Computed values

| Crystal | Space group | System | Theory | Result |
|---|---|---|---|---|
| Pr3AsBr3 | I4132, No. 214 | - | r2SCAN+rVV10 | shear modulus 18 GPa; elastic modulus 48 GPa |
| ZnTa2O6 | Pbcn | interstitial As | r2SCAN, against HSE06's band edges | E$_{C}$ − E$_{D}$ 1.08 eV; acceptor charge transition level referenced to the VBM 3.57 eV; energy separation between the deepest defect level and the nearest band edge 2.06 eV |
| CoAl7Ru8O32 | P-1 | - | r2SCAN | bulk modulus K 234 GPa |
| CaSiN | P$\bar{3}$m1, no. 164 | - | r2SCAN | net magnetization 0.0 μB per atom |